Calculated properties

Formula; Space group; System; Functional; Remark; Result
H-covered Ru(0001) (θ = 1 ML, fcc sites); -; "C atom (bonded to 3 H and N; one of 6 alike) of intact adsorbed Al(NMe2)3, surface coverage 0.99 nm⁻²"; RPBE ΔSCF on r2SCAN+rVV10 geometries; "not checked against measurements; a bond of the surface opens"; core-level C 1s binding-energy shift (relative to C bonded to 3 H and N in gaseous Al(NMe2)3, after adding the adsorbate-free surface's work function) -1.18 eV
In2O3 in the amorphous phase; -; "O atom (bonded to 4 In; 2.85 Å from the defect) at interstitial H (charge -1; as a hydroxyl; nearest metals In at 2.4 Å, In at 2.5 Å, In at 2.7 Å, In at 2.9 Å and In at 2.9 Å)"; HSE06 on r2SCAN geometries; "such values missed their lab check; a learned potential made the glass; it may ionize in a larger cell; metals trap two of the electrons, and in HSE06 such forms are almost never as stable as charge +1; includes a lasting rearrangement of the glass"; C_Q (e²qQ/h) of ¹⁷O 2.44 MHz
h-BN; P63/mmc; vacancy of B, net spin 1 μB at charge -2 and 0 μB at charge -3, in a metastable form at charge -3; HISS; "an unsure charge correction; such values missed their lab check"; PL band width W(0 K) for hole capture by the -3 state 0.47 eV
calcium fluoride; Fm-3m; Na_Ca-V_F associate, charge 0, atom: Na with 7 F at 2.28 to 2.40 Å, part of the defect; r2SCAN ΔSCF; such values missed their lab check, which had only other elements; "Na 1s XPS chemical shift vs. Na on the Ca site (q = -1) 0.47 eV; Na 1s BE shift due to initial-state effects, relative to the Na-on-Ca defect at q = -1 0.50 eV; final-state relaxation contribution to the Na 1s BE shift (reference: Na on the Ca sublattice at charge -1) -0.03 eV"
amorphous oxide with a metal composition of In:Ga:Zn = 1:3:6; -; "O atom (bonded to 1 In and 3 Zn; 3.24 Å from the defect) at an O vacancy (charge 0; the missing O was bonded to 4 Zn; nearest metals Zn at 1.6 Å, Zn at 1.8 Å, Zn at 1.9 Å, Zn at 2.6 Å and Ga at 3.5 Å)"; r2SCAN; "not checked against measurements; a learned potential made the glass; with the core hole its sign may differ"; "O 1s XPS binding energy shift (initial-state approximation) referenced to the mean of all O sites in the defect-free film -0.53 eV; initial-state O 1s core-level binding energy shift relative to the same atom in the defect-free structure -0.04 eV"
hydroxylated β-Ga2O3(010), with 5.8 terminal OH and 5.8 bridging OH per nm²; -; "reaction O-InMe(dmp)* + H2O → O-In(OH)(dmp)* + CH4 (co-reactant's ligand exchange; following O-H* + InMe2(dmp) → O-InMe(dmp)* + CH4; the grafted In is bonded to two OH of the surface; dmp = 3-dimethylaminopropyl), 1.37 nm² cell"; transition-state theory on ωB97M-V//r2SCAN+rVV10; "r2SCAN+rVV10 missed its lab check on barriers; a higher saddle may lie on the way; the barrier may be largely the molecule's release from another site"; "base-10 logarithm of the per-site rate (s⁻¹, per free site) of barrier crossing from the gas at 1 Torr and 100 °C -8.0; base-10 logarithm of the per-site rate (s⁻¹, per free site) of barrier crossing from the gas at 1 Torr and 200 °C -6.1; base-10 logarithm of the per-site rate (s⁻¹, per free site) of barrier crossing from the gas at 1 Torr and 300 °C -4.8; base-10 logarithm of the per-site rate (s⁻¹, per free site) of barrier crossing from the gas at 1 Torr and 400 °C -3.9; log10 of the rate constant in s⁻¹ from the adsorbed state at 100 °C -7.1; log10 of the rate constant in s⁻¹ from the adsorbed state at 200 °C -3.1"
carbon; Fd-3m; S_C-V_C associate, total magnetic moment 0 μB for q = 0 and 1 μB for q = -1; HSE06; -; "E(0/1-) - E_VBM 3.64 eV; E_CBM - E(0/1-) 1.65 eV"
alpha-quartz silica; -; S_O-V_Si associate, charge -1, spin 1/2, about C1 symmetry, nucleus: O with 2 Si at 1.61 to 1.65 Å, 4.6 Å from the atom with the most spin; r2SCAN on HSE06 geometries; this charge is never the stable one; "eQV_zz/h at the ¹⁷O nucleus -5.10 MHz; ∫(ρ↑ − ρ↓) dV over the atom's Voronoi cell 0.013 electrons"